{"compound": "SnC3", "space_group": "No. 115", "method": "r2SCAN", "calculated smallest direct gap [eV]": 0.719}
{"compound": "zinc blende CdS", "measured": "band gap 2.4 eV (zincblende, 300 K, direct)", "method": "B3LYP", "calculated smallest direct gap [eV]": 2.380}